Crystal & Symmetry & Method & Remark & ΔE$_{mix}$ vs. Cmc21 Mg$_{2}$CdS$_{2}$Se and Cmc21 Zn$_{2}$CdS$_{2}$Se [meV/atom] \\
\hline
monoclinic MgZnCdS$_{2}$Se & Cc, #9 & SCAN0 & doubtful: it includes the strain energy of another functional's geometry & 2.673 \\
MgZn3Cd2S4Se2 & P1 & LDA & doubtful: it includes the strain energy of another functional's geometry & 3.952 \\